DFT results

HSE06-D3//r²SCAN+rVV10 run on MoCl5 on the clean, siloxane-closed (0001) surface of α-quartz SiO2, adsorbed without dissociation, 0.70/nm² (remark: not checked against measurements) finished: energy of adsorption, negative when adsorption is favorable = -0.65 eV
r²SCAN+rVV10//rev-vdW-DF2 run on H-precovered Rh(111) (5.1 H per nm²) with adsorbed RhCl(PF3)2, supercell area of 1.57 nm² (remark: the same calculation in rev-vdW-DF2 missed its lab check on clean surfaces; it may split as it lands; the slab's lower magnetic state isn't used) finished: Ead (negative = bound) = -3.80 eV, E_ads − E_ads(clean surface), positive if weaker = 0.06 eV
HSE06-D3//r²SCAN+rVV10 run on Y(MeCp)3 adsorbed on hydroxylated α-Al2O3(0001), with 15.3 bridging OH per nm², adsorbed without dissociation, 0.73/nm² (remark: not checked against measurements) finished: energy of adsorption, negative when adsorption is favorable = -1.10 eV
rev-vdW-DF2 run on incoming F atom adsorbed on Mo(110) with 16.9 Si per nm² already on the surface, supercell area of 1.12 nm² (remark: this method missed its lab check on clean surfaces) finished: Ead (negative = bound) = -5.19 eV, E_ads − E_ads(clean surface), positive if weaker = -0.01 eV